r²SCAN+rVV10 predicts that the band of the bend of SiH bonded to three Si (8 modes per cell) at the reacting site before the step Si-H* + SiCl4 → Si-SiCl3* + HCl on hydrogen-terminated silicon (100)-(2×1) with one hydrogen atom at each end of every dimer (computational cell 1.2 nm² in area) (remark: not checked against measurements; this method's intensities are noisy on Si and Ge, and weak ones by twofold or more) has an I_IR per cell (E ⊥ surface) of 0.7 km/mol.

HSE06 on r²SCAN geometries predicts that an O atom (bonded to 3 In; 3.75 Å from the defect) at interstitial H (charge -1; as H on metal; nearest metals In at 1.9 Å, In at 2.0 Å, In at 2.8 Å, In at 2.8 Å and In at 3.1 Å) in non-crystalline In₂O₃ (remark: such values missed their lab check; a learned potential made the glass; usually not the lowest form at this charge; includes a lasting rearrangement of the glass) has a C_Q (e²qQ/h) of ¹⁷O of 5.72 MHz.

r²SCAN gives a Zn atom (bonded to 4 O at 1.95 to 2.08 Å) in low-density amorphous InGaZnO₄ (5.24 g/cm³) (quenched sample no. 7, free of defects) (remark: such values missed their lab check; a learned potential made the glass) a C_Q(⁶⁷Zn) of 14.8 MHz and an electric field gradient asymmetry parameter of 0.72.

optB88-vdW//r²SCAN+rVV10 gives the reaction [CH3S]* + Hf(NMe2)4 → NMe2* + [CH3S]Hf(NMe2)3 (Hf(NMe2)4 = tetrakis(dimethylamido)hafnium) at a full inhibitor layer of methanethiol (bound by MeSH + OH* → CH3S* + H2O; 3.3 per nm²) on amorphous HfO2 with 6.7 OH per nm² (1.19 nm² cell) (remark: not checked against measurements; one patch of a glass that a learned potential made) a reaction energy to the adsorbed products, relative to the separated reactants of -1.12 eV.

r²SCAN + T-matrix and Boltzmann transport gives the point defect Ti(Si) in 3C-silicon carbide (uncharged defects at 1E20/cm3, 300 K, relaxation-time approx.) (remark: this method missed its lab check; may not be converged in the phonon mesh) a phonon frequency f_50 at 50% of the accumulated κ_ph of 3.1 THz and a MFP at the 50% point of the phonon thermal conductivity accumulation function of 1000 nm.

LAK on r²SCAN geometries gives a Ga atom (neighbours O at 1.80, 1.86, 1.87 and 1.87 Å; nearest metal Ga at 3.13 Å; 4.53 Å from the defect) at an O vacancy (charge +1; the missing O was bonded to 3 Ga; nearest metals Ga at 1.8 Å, Ga at 2.3 Å, Ga at 2.7 Å, Ga at 2.9 Å and Ga at 3.0 Å) in amorphous In-Ga oxide (In:Ga = 1:2) (remark: a learned potential made the glass; it may ionize in a larger cell; this form is never the stable one in HSE06) a site-projected s spin magnetisation (PAW sphere) of 0.005 electrons, a p-orbital spin population in the atom's PAW sphere of 0.004 electrons and a d contribution to the atomic spin moment inside the PAW sphere of 0.001 electrons.

r²SCAN+rVV10 predicts that iPrOH adsorbed on amorphous SiO2 with 2.1 OSiMe3 and 2.1 OH per nm² (intact molecule, surface coverage 0.69 nm^-2) (remark: distant slab atoms move, so it may depend on the cell's size; one small patch, and a learned potential made the glass; the surface is metastable, as it has a lower form) has a substrate deformation energy E_def,sub of 0.19 eV, an E_def(adsorbate) of 0.02 eV, an adsorbate-surface interaction energy E_int at the adsorbed geometry of -1.06 eV and a nonlocal correlation contribution to the adsorption energy (dispersion) of -0.32 eV.

ωB97M-V//ωB97X-D3(BJ) gives the gas-phase dissociative ionization e⁻ + Zn(SMe) → Zn + SMe⁺ + 2 e⁻ (remark: not checked against measurements) a thermodynamic threshold (T = 0 K) of 10.10 eV.

r²SCAN gives C substituting for Si at the (113) twin boundary in C54 TiSi₂ (1.4 solutes/nm², a < b < c setting) (remark: not checked against measurements) a segregation energy at the most favorable site relative to the corresponding bulk TiSi₂ site, negative if segregating of -1.82 eV.

ωB97X-D3(BJ) predicts that gaseous TaCl4(OCH2CF3)⁻ (doublet, anion of: tetrachloro(2,2,2-trifluoroethoxo)tantalum) has a most positive spin population of an individual chlorine atom from Hirshfeld analysis of 0.07 and a Hirshfeld spin population on the 2,2,2-trifluoroethoxo ligand of 0.00.

r²SCAN+rVV10 predicts that antipolar o-ZrO₂ (Pbca) with Ce substituted at 6.25% of the cation sites (in-plane cell vectors of the polar phase's (111) plane scaled by -3% biaxial strain, own orientation of lowest energy, one special quasi-random Zr₃₀Ce₂O₆₄ cell) has a V/N_cation of 33.01 Å3 and a mean in-plane stress (tensile positive) of -12.3 GPa.

HSE06 on r²SCAN geometries gives an In atom (bonded to 5 O; 3.85 Å from the defect) at an O vacancy holding two H (charge +2; as one H on metal and a hydroxyl; the missing O was bonded to 3 In and 1 Zn; nearest metals In at 1.9 Å, In at 2.3 Å, Zn at 2.6 Å, In at 2.8 Å and In at 3.4 Å) in amorphous mixed oxide of indium, gallium and zinc in the atomic proportions 10:1:1 (remark: such values missed their lab check, which had only other elements; a learned potential made the glass) a ¹¹⁵In nuclear quadrupole coupling constant (C_Q) of 188 MHz.

LC-ωPBE-D3(BJ)/SMD//B3LYP-D4 with no outer waters predicts that the aqueous conversion of [MoO3(H3SiO4)]⁻ (tetrahedral, singlet, ligand bound by 1 O, protonated at O ×3) to [MoO3(H3SiO4)(H2O)]⁻ (trigonal bipyramidal, singlet, ligand bound by 1 O, protonated at O ×3) (balanced by liquid water; ligand, in any protonation state: silicate) (remark: not checked against measurements) has a standard free energy change ΔG° at 25 °C of 25.1 kJ/mol.

ωB97M-V//ωB97X-D3(BJ) gives the gas-phase dissociative ionization e⁻ + IrF6 → IrF5 + F⁺ + 2 e⁻ (remark: not checked against measurements; includes a large, rough spin-orbit shift) a thermodynamic threshold (T = 0 K) of 20.28 eV.

RPBE//rev-vdW-DF2 gives the surface reaction MoOCl₄* + Al* ⟶ MoOCl₃* + AlCl* on the Mo(321) slab (remark: this method puts whole depositions too far uphill) a reaction energy E_rxn, non-interacting separate adsorbates of -1.24 eV.

PBE0-D3(BJ)//ωB97X-D3(BJ) gives the gas-phase reaction Hf(CH3)2Cp2 + SiH3NHSiH3 → Hf(N(SiH3)2)(CH3)2Cp + CpH (second reactant: a molecular model of an imide bridge; surface modeled: silicon nitride) (remark: not checked against measurements) a ΔH_rxn at 298 K of 62.4 kJ/mol.

rev-vdW-DF2 gives the dissociation of adsorbed AlH₃I into adsorbed AlH₃ and I on Cu(111) (remark: this method puts whole depositions too far uphill; a bond is so stretched that an adsorbate may be little more than its pieces) a reaction energy E_rxn, non-interacting separate adsorbates of -0.13 eV.

transition-state theory on r²SCAN+rVV10 predicts that the reaction O-H* + Ru(EtCp)2 → O-Ru(EtCp)* + EtCpH (Ru(EtCp)2 = bis(ethylcyclopentadienyl)ruthenium) at a full inhibitor layer of acetylacetone (enol) (bound by Hacac + OH* → C5H7O2* + H2O; 2.8 per nm²), less one molecule per cell, on wurtzite-structure (B4) CoO(0001) with 5.7 bridging OH per nm², standing in for the native oxide of cobalt (1.40 nm² supercell, gas pressure 10 Pa) (remark: not checked against measurements; an unconfirmed saddle; other bonds change too; with estimated vibrations) has a log10 of the first-order pre-exponential factor for reaction of the adsorbed species in s⁻¹ at 250 °C of 13.3 and a log10[k(250 °C)/s⁻¹] for the adsorbed precursor state reacting of -14.6.

B2GP-PLYP-D3(BJ)//ωB97X-D3(BJ) gives Cl⁺ fragment ion production via e⁻ + YCl₃(PH₃) → YCl₂(PH₃) + Cl⁺ + 2e⁻ in the gas phase (remark: not checked against measurements) a thermodynamic threshold (T = 0 K) of 18.71 eV.

ωB97M-V//ωB97X-D3(BJ) gives the dissociative attachment of a free electron to RhOCl (gas phase, products RhCl⁻ and O) (remark: not checked against measurements; unsure, as CCSD(T) disagrees; spin-contaminated) a thermodynamic threshold (T = 0 K) of 2.02 eV.

r²SCAN predicts that an O atom (bonded to 3 Ga; 3.87 Å from the defect) at interstitial H (charge +1; as a hydroxyl; nearest metals Ga at 2.5 Å, Ga at 2.6 Å, Ga at 2.6 Å, Ga at 3.2 Å and Ga at 3.3 Å) in non-crystalline Ga₂O₃ (remark: such values missed their lab check; a learned potential made the glass) has a C_Q (e²qQ/h) of ¹⁷O of 4.34 MHz and an electric field gradient asymmetry parameter of 0.34.

B2GP-PLYP-D3(BJ)//ωB97X-D3(BJ) predicts that the GaCl + Br⁻ channel of DEA to gaseous GaClBr (remark: not checked against measurements) has a thermodynamic threshold (T = 0 K) of -1.73 eV.

r²SCAN+rVV10//rev-vdW-DF2 predicts that CoP2 in P21/c (remark: not checked against measurements) has a formation enthalpy at 298 K including harmonic vibrational contributions, with solid Co and black phosphorus as reference states of -0.546 eV per atom.

PBEsol + Boltzmann transport gives bcc W(100) roughened by a two-layer-high mound of about one monolayer of its own atoms (161 Å² surface cell) (remark: the same calculation in r2SCAN missed its lab check; the bare face reconstructs in this cell) a complement of the specularity parameter, 1 - p (0 for specular scattering) of 0.867 and a resistivity increase due to surface scattering times film thickness, per surface, for thick films of 15.01 μΩ cm nm.